Computed values

exchange reaction VOCl3(g) + Al(CH3)3(g) → VO(CH3)Cl2(g) + Al(CH3)2Cl(g) | ωB97M-V//ωB97X-D3(BJ) (remark: not checked against measurements) | ΔrH(298 K) -61.4 kJ/mol | reaction free energy ΔG at 100 °C and 1 bar -67.0 kJ/mol | reaction free energy ΔG at 200 °C and 1 bar -68.9 kJ/mol | reaction free energy ΔG at 300 °C and 1 bar -70.9 kJ/mol | reaction free energy ΔG at 400 °C and 1 bar -72.9 kJ/mol
amorphous In-Ga-Zn oxide (In:Ga:Zn = 1:3:6), Zn atom (bonded to 4 O; 3.78 Å from the defect) at an O vacancy holding two H (charge 0; as two H on metals; the missing O was bonded to 1 Ga and 3 Zn; nearest metals Ga at 1.9 Å, Zn at 2.0 Å, Zn at 2.0 Å, Zn at 2.3 Å and Ga at 3.4 Å) | LAK on r2SCAN geometries (remark: such values missed their lab check; a learned potential made the glass; the sign means little, as η is near 1) | ⁶⁷Zn quadrupole coupling C_Q (eQV_zz/h) 8.7 MHz
IGZO [P2/m], complex formed by a magnesium-on-zinc substitution and hydrogen at an interstitial site (Mg_Zn–H_i), Ga and Zn ordered in rows, charge +1, C1 symmetry, local vibrational mode: the highest of 3, mainly a stretch of O-H | DFT-r2SCAN (remark: the neighbours' giving way would lower it by roughly 1%) | 1D anharmonic fundamental frequency along this mode 3479 1/cm | anharmonic v = 0 → 2 transition wavenumber 6791 1/cm | anharmonic v = 0 → 1 transition wavenumber on deuteration (H → D) 2559 1/cm | ν(H)/ν(D) (anharmonic) 1.360 | relative frequency shift due to anharmonicity Δν_anh/ν_harm -4.5 %
α-cristobalite SiO2(101) with 4.9 single silanols per nm², band of the antisymmetric Si-O stretch of O bonded to C and Si (mixed with the skeletal bend at Si bonded to C and three O; one mode per cell) at the reacting site after the step O-H* + Si(nPr)(OMe)3 → O-Si(nPr)(OMe)2* + MeOH, 1.6 nm² cell | DFT-PBEsol (remark: not checked against measurements; the product may have lower forms; rough, from few k-points) | total in-plane IR intensity per cell (both components added) 95 km/mol